Simulation summary

Task: estimate the r2SCAN+rVV10 result for isolated Cu_ad on Pt(111) (biaxial tension, ε = 3%) (remark: not checked against measurements; the slab's magnetism may be an artefact).
Answer: hopping barrier along the easiest diffusion direction 0.207 eV

Q: What does r2SCAN+rVV10 give for a single Mo atom adsorbed on a pseudomorphic Rh bilayer on Cu(111) (remark: not checked against measurements; the search for paths was incomplete; the adatom is metastable, as it's lower once it enters or rearranges the surface; it may sink or react before it hops; a saddle lies slightly off the traced path; a lower route may have been missed; the adatom is partly embedded, or the surface buckles under it; probably depends on the cell's size; the slab's magnetism may be an artefact; the added element's arrangement is assumed)?
A: The hopping barrier along the easiest diffusion direction is 0.437 eV and the hopping barrier in the direction with the second-lowest diffusion barrier is 0.790 eV.

Task: estimate the RPBE result for a single Cu adatom on Al(111) with 0.25 ML Zn substituted into the top layer (remark: not checked against measurements; the added element's arrangement is assumed).
Answer: hopping barrier along the easiest diffusion direction 0.148 eV and barrier for replacement of a surface-layer atom by the adatom (exchange process) 0.182 eV

Task: estimate the PBEsol result for a single W adatom on Ru(0001) with 0.25 ML Mo substituted into the top layer (remark: not checked against measurements; the added element's arrangement is assumed).
Answer: hopping barrier along the easiest diffusion direction 1.115 eV